DFT results

We ran r2SCAN+rVV10 on one Ar atom in Si₂₈B₆P₄O₇₅ glass (a borophosphosilicate with Si, B and P in the atomic proportions 14:3:2) (TS structure at the bottleneck window of one cell, a ring made up of 7 Si, 1 B, 3 P and 11 O, centered 2.36 Å from the nearest atom of the guest-free glass, shortest contact r(Ar···O) = 2.69 Å) (remark: the glass is a bond-switching model) and found that its highest harmonic frequency of the guest (host atoms fixed) is 220 cm⁻¹ and its harmonic wavenumber ν̃ of the 2nd highest guest mode in a rigid glass matrix is 110 cm⁻¹.
We ran r2SCAN+rVV10 on one He atom in a-SiO₂ (normal density, bond-switching model) (at the TS, bottleneck of one cell, ring = 11 Si + 11 O, d(bottleneck center–nearest atom) = 2.53 Å in the unperturbed host, guest–host d_min = 2.57 Å for He···O) (remark: the glass is a bond-switching model) and found that its highest harmonic frequency of the guest (host atoms fixed) is 290 cm⁻¹ and its harmonic wavenumber ν̃ of the 2nd highest guest mode in a rigid glass matrix is 100 cm⁻¹.
When one H2O molecule in H-free amorphous silicon oxycarbide with 9 at.% C (Si₄₂C₁₀O₆₄ model) (transition state for passage through the bottleneck of one cell (ring of 14 Si, 2 C and 12 O), centred 2.95 Å from the nearest atom of the undeformed glass, tightest contact H to O at 2.17 Å) is calculated with r2SCAN+rVV10 (remark: the glass is a bond-switching model; for the intact gas, which may also react with the glass), the 7th highest harmonic eigenfrequency of the guest with the glass immobilised is 120 cm⁻¹ and the 8th highest harmonic eigenfrequency of the guest with the glass immobilised is 90 cm⁻¹.
We ran r2SCAN+rVV10 on one H2O molecule in amorphous organosilica (SiCOH) with a quarter of its siloxane linkages replaced by Si-CH₂-Si (represented by Si₃₂C₁₆O₄₈H₃₂) (most stable site in a single supercell, center 2.22 Å from the nearest unperturbed host atom, shortest guest–host distance d(H–O) = 1.92 Å, static) (remark: the glass is a bond-switching model) and found that its highest harmonic frequency of the guest (host atoms fixed) is 3760 cm⁻¹, its harmonic wavenumber ν̃ of the 2nd highest guest mode in a rigid glass matrix is 3660 cm⁻¹, its 3rd highest harmonic vibrational wavenumber of the guest in the rigid glass is 1630 cm⁻¹, its 4th highest harmonic eigenfrequency of the guest with the glass immobilised is 560 cm⁻¹, its 5th highest harmonic eigenfrequency of the guest with the glass immobilised is 450 cm⁻¹ and its 6th highest harmonic eigenfrequency of the guest with the glass immobilised is 340 cm⁻¹.
We ran r2SCAN+rVV10 on one He atom in hydrogenated amorphous carbon (a-C:H) with 36% H (modelled as C96H54) (at one cell's lowest site, centred 2.92 Å from the nearest atom of the undisturbed glass, closest contact He to H 2.92 Å, at rest) (remark: the glass is a bond-switching model) and found that its highest harmonic frequency of the guest (host atoms fixed) is 70 cm⁻¹.
When one NH3 molecule in amorphous Si₄₆N₃₂C₂₆H₂₈ (SiCN:H, [H] = 21 at.%) (TS, bottleneck of a single cell, ring of 8 Si + 3 C + 5 N, center 1.33 Å from nearest unperturbed host atom, min. contact H–H 1.70 Å) is calculated with r2SCAN+rVV10 (remark: the glass is a bond-switching model; bonds of the glass change; for the intact gas, which may also react with the glass; counted from a lower form of the glass; a lower path may be missing), the 7th highest harmonic eigenfrequency of the guest with the glass immobilised is 690 cm⁻¹, the 8th highest harmonic eigenfrequency of the guest with the glass immobilised is 560 cm⁻¹, the 9th highest harmonic eigenfrequency of the guest with the glass immobilised is 450 cm⁻¹, the 10th highest harmonic eigenfrequency of the guest with the glass immobilised is 300 cm⁻¹ and the 11th highest harmonic eigenfrequency of the guest with the glass immobilised is 260 cm⁻¹.
We ran r2SCAN+rVV10 on one triplet O2 molecule in amorphous hydrogenated silicon with 10 at.% hydrogen content (simulated as H₁₂Si₁₀₈) (at the transition state in the bottleneck of one simulation cell, centered 1.32 Å from the nearest atom of the unperturbed glass, shortest contact O···H 2.11 Å) (remark: a learned potential made the glass; the search can miss sites where the gas takes an electron or reacts; for the intact gas, which may also react with the glass; the gas reacts beyond the saddle; another electronic state may be lower) and found that its highest harmonic frequency of the guest (host atoms fixed) is 1320 cm⁻¹, its harmonic wavenumber ν̃ of the 2nd highest guest mode in a rigid glass matrix is 240 cm⁻¹, its 3rd highest harmonic vibrational wavenumber of the guest in the rigid glass is 230 cm⁻¹, its 4th highest harmonic eigenfrequency of the guest with the glass immobilised is 160 cm⁻¹ and its 5th highest harmonic eigenfrequency of the guest with the glass immobilised is 140 cm⁻¹.
When one H2O molecule in amorphous silicon nitride with 20 at.% incorporated H (SiN:H, simulated as Si₄₄N₆₂H₂₆) (most stable site in a single supercell, center 2.05 Å from the nearest unperturbed host atom, shortest guest–host distance d(H–N) = 1.86 Å, static) is calculated with r2SCAN+rVV10 (remark: the glass is a bond-switching model; for the intact gas, which may also react with the glass), the 7th highest harmonic eigenfrequency of the guest with the glass immobilised is 260 cm⁻¹, the 8th highest harmonic eigenfrequency of the guest with the glass immobilised is 190 cm⁻¹ and the 9th highest harmonic eigenfrequency of the guest with the glass immobilised is 130 cm⁻¹.